Eliashberg theory (on r²SCAN's linear response, with PBEsol's spin-orbit correction) run on BiTe2Se6 (space group C2/m) finished: λ⟨ω²⟩ (r2SCAN, with any SOC correction) = 81 meV², r2SCAN logarithmically averaged phonon energy ħω_log, with the spin-orbit coupling correction if any = 7.0 meV
Boltzmann equation in r²SCAN+rVV10 run on Ge3TeSe2 (space group P3m1) finished: ratio of coherence conductivity κ_c to total lattice thermal conductivity κ_L at 300 K (BTE with the r2SCAN functional) = 10.13 %, ratio of κ_L in the most conductive direction to that in the least conductive at 300 K (Boltzmann transport, r²SCAN) = 2.07, lattice thermal conductivity along the least conductive direction at 300 K (dispersion-corrected r2SCAN) = 1.23 W m⁻¹ K⁻¹, mean relative phonon linewidth at 300 K (dispersion-corrected r2SCAN) = 3.0 %, direction-averaged lattice contribution to the thermal conductivity at 300 K from Boltzmann transport theory at the r2SCAN level = 2.11 W m⁻¹ K⁻¹
Boltzmann equation in r²SCAN run on CuIn3P2Te2 (space group P-4m2) finished: ratio of coherence conductivity κ_c to total lattice thermal conductivity κ_L at 300 K (BTE with the r2SCAN functional) = 0.42 %, ratio of κ_L in the most conductive direction to that in the least conductive at 300 K (Boltzmann transport, r²SCAN) = 1.68, lattice thermal conductivity along the least conductive direction at 300 K (BTE, r2SCAN) = 7.57 W m⁻¹ K⁻¹, mean relative spectral width of the phonon modes at 300 K from Boltzmann transport theory at the r²SCAN level = 0.74 %, direction-averaged lattice contribution to the thermal conductivity at 300 K from Boltzmann transport theory at the r2SCAN level = 10.99 W m⁻¹ K⁻¹
r2SCAN run on (101) Fe8Mn surface (space group I4/mmm) finished: WF = 4.08 eV
r2SCAN run on MnCuSr2O3S (space group P4/nmm) finished: hyperbolic bandwidth = 0.00 eV, chroma = 2, color coordinate L* = 48, redness (a*) = 0.00, colour coordinate b* = -2, α_sol (flat surface) = 83 %
r2SCAN run on ZnDyCsTe3 (space group Cmcm) finished: shear modulus = 13 GPa, elastic modulus = 31 GPa
r²SCAN with the gap of HSE06, with independent particles run on CdMg2Se3 (space group Cc) finished: extinction coefficient k of the film at 193 nm = 1.73, real part of the film's complex refractive index at 193 nm = 2.39
r²SCAN+D4 run on Y2SiCl2 (space group R-3m) finished: ρ_calc = 3.47 g/cm^3, energy relative to competing phases = -14 meV atom⁻¹
an optimally tuned hybrid (PBE-based, with a spin-orbit correction) run on Ca6ZrO8 (space group Fm-3m) finished: calculated lowest direct band gap minus fundamental band gap from the optimally tuned hybrid = 0.00 eV
strained cells' levels (r²SCAN, without spin-orbit coupling) run on SnSr4N4 (space group P-1) finished: hole deformation potential = 1.8 eV
r2SCAN run on BaHfSi3O9 (space group P-6c2) finished: lattice thermal conductivity along the a axis at 300 K from the Boltzmann transport equation with r2SCAN = 2.36 W m⁻¹ K⁻¹, r2SCAN lattice thermal conductivity κ_L in the b direction at 300 K from the phonon Boltzmann equation = 2.36 W m⁻¹ K⁻¹, c-axis phonon thermal conductivity κ_ph at T = 300 K (Boltzmann transport equation, r²SCAN meta-GGA) = 3.71 W m⁻¹ K⁻¹, phonon MFP at 50% of cumulative κ_L at 300 K from the Boltzmann transport equation with r2SCAN = 41.6 nm, r2SCAN-BTE orientationally averaged lattice thermal conductivity at 300 K in the isotopically pure limit = 2.85 W m⁻¹ K⁻¹, four-phonon scattering fraction for heat-carrying modes at 300 K from the Boltzmann transport equation with r2SCAN = 6.3 %
HSEsol run on defect chalcopyrite Ga2ZnTe4 (space group I-4) finished: high-frequency dielectric constant ε_∞ = 8.66, wavenumber of the lowest optical phonon at the Γ point = 61 cm-1, maximum zone-center phonon frequency with LO-TO splitting = 232 cm-1
r2SCAN run on Al6IrO12 (space group R-3) (remark: without scattering by spins) finished: lattice thermal conductivity along the a axis at 300 K from the Boltzmann transport equation with r2SCAN = 8.90 W m⁻¹ K⁻¹, r2SCAN lattice thermal conductivity κ_L in the b direction at 300 K from the phonon Boltzmann equation = 8.90 W m⁻¹ K⁻¹, c-axis phonon thermal conductivity κ_ph at T = 300 K (Boltzmann transport equation, r²SCAN meta-GGA) = 9.89 W m⁻¹ K⁻¹, r2SCAN-BTE orientationally averaged lattice thermal conductivity at 300 K in the isotopically pure limit = 9.24 W m⁻¹ K⁻¹, lattice thermal conductivity along the most conductive direction at 300 K (BTE, r2SCAN) = 9.89 W m⁻¹ K⁻¹
Boltzmann equation in r²SCAN run on pyrite-type MgSe2 finished: wave-like tunneling fraction of the lattice thermal conductivity at 300 K calculated with r2SCAN = 2.39 %, ratio of κ_L in the most conductive direction to that in the least conductive at 300 K (Boltzmann transport, r²SCAN) = 1.00, lattice thermal conductivity along the least conductive direction at 300 K (BTE, r2SCAN) = 6.41 W m⁻¹ K⁻¹, average frequency-normalised phonon broadening at 300 K at the r2SCAN level = 1.2 %, direction-averaged lattice contribution to the thermal conductivity at 300 K from Boltzmann transport theory at the r2SCAN level = 6.41 W m⁻¹ K⁻¹
r²SCAN, quasi-harmonic to first order run on Pd2Zn (space group Pnma) finished: average linear CTE at 300 K (r2SCAN) = 13.77 ×10⁻⁶ K⁻¹, mean α_L (r²SCAN, 300–1000 K) = 14.2 ×10⁻⁶ K⁻¹, Grüneisen γ (300 K, r²SCAN) = 2.40, constant-volume thermal pressure coefficient at 300 K from the r2SCAN functional = 6.66 MPa/K
r²SCAN+rVV10 run on β-GeS2 finished: ρ_calc = 2.93 g/cm^3, energy relative to competing phases = 8 meV atom⁻¹, cohesion energy = 3.80 eV per atom; vs observed: density = 2.935 g/cm³ (α (high-temperature form)); GeS2 (phase not stated): cohesive energy = 3.63 eV per atom (heats of formation)
r²SCAN+rVV10 run on hexagonal GaN finished: ρ_calc = 6.15 g/cm^3, energy relative to competing phases = -690 meV atom⁻¹, cohesion energy = 4.63 eV per atom; vs observed: density = 6.15 g/cm³ (wurtzite), cohesive energy = 4.53 eV per atom (wurtzite)
r2SCAN run on CdZn7O8 (space group P3m1), (11-20) surface finished: specific surface energy = 1.07 J m-2
an optimally tuned hybrid with spin-orbit coupling run on Tl2Te3 (space group C2/c) finished: calculated energy band gap = 0.80 eV; vs observed: band gap = 0.7 eV
r2SCAN run on PdSeO4 (space group C2/c) finished: lattice thermal conductivity along the a axis at 300 K from the Boltzmann transport equation with r2SCAN = 6.48 W m⁻¹ K⁻¹, r2SCAN lattice thermal conductivity κ_L in the b direction at 300 K from the phonon Boltzmann equation = 1.99 W m⁻¹ K⁻¹, c-axis phonon thermal conductivity κ_ph at T = 300 K (Boltzmann transport equation, r²SCAN meta-GGA) = 6.67 W m⁻¹ K⁻¹, phonon MFP at 50% of cumulative κ_L at 300 K from the Boltzmann transport equation with r2SCAN = 23.7 nm, r2SCAN-BTE orientationally averaged lattice thermal conductivity at 300 K in the isotopically pure limit = 4.99 W m⁻¹ K⁻¹, four-phonon scattering fraction for heat-carrying modes at 300 K from the Boltzmann transport equation with r2SCAN = 32.7 %
G0W0 with spin-orbit coupling run on SnBa4O6 (space group R-3c) finished: calculated energy band gap = 4.52 eV
HSE06 run on ScCsTe2 (space group R-3m) finished: net spin moment = 0.00 μB/atom
HSE06+D3 run on SbAsS3 (space group Pnma) finished: heat of formation = -0.19 eV per atom
r2SCAN run on TaN (space group P-62m) finished: shear modulus = 199 GPa, elastic modulus = 497 GPa; vs observed: Young's modulus = 575.65 GPa (ε, 293 K)
Boltzmann equation in r²SCAN+rVV10 run on NaCl-type CaTe finished: ratio of coherence conductivity κ_c to total lattice thermal conductivity κ_L at 300 K (BTE with the r2SCAN functional) = 0.46 %, ratio of κ_L in the most conductive direction to that in the least conductive at 300 K (Boltzmann transport, r²SCAN) = 1.00, lattice thermal conductivity along the least conductive direction at 300 K (BTE, r2SCAN) = 11.61 W m⁻¹ K⁻¹, mean relative spectral width of the phonon modes at 300 K from Boltzmann transport theory at the r²SCAN level = 1.23 %, direction-averaged lattice contribution to the thermal conductivity at 300 K from Boltzmann transport theory at the r2SCAN level = 11.61 W m⁻¹ K⁻¹, mean phonon thermal conductivity κ_ph at 300 K and 20 nm grain size calculated using r2SCAN with van der Waals corrections = 3.48 W m⁻¹ K⁻¹
r2SCAN run on Li2GeO3 (space group C2/c) finished: heat of formation = -2.13 eV per atom
G₀W₀@PBEsol run on Mg2Pd3Au (space group Cmmm), start: PBEsol finished: excited-electron lifetime at 2 eV from one-shot GW on top of PBEsol = 10.9 fs, electron inelastic mean free path at 2 eV (G0W0 on top of PBEsol) = 11.5 nm, G0W0/PBEsol hot-hole lifetime at 2 eV = 9.3 fs, inelastic mean free path λ_h for holes at 2 eV from one-shot GW with a PBEsol starting point = 1.7 nm, electron inelastic mean free path at 5 eV (G0W0 on top of PBEsol) = 2.2 nm
rev-vdW-DF2 run on La2SI2 (space group R-3m) finished: calculated energy band gap = 0.00 eV
r²SCAN+U run on CoNi4O8 (space group C2/m) finished: bulk modulus = 133 GPa
r²SCAN+rVV10 run on (010) AlYTe3 surface (space group Ama2) finished: specific surface energy = 0.08 J m-2
r2SCAN run on Cu2CdGeTe4 (space group I-42m) finished: average volume per atom = 28.7 Å3/atom
r2SCAN run on Os2Eu2B2C (space group C2/m) finished: bulk modulus = 94 GPa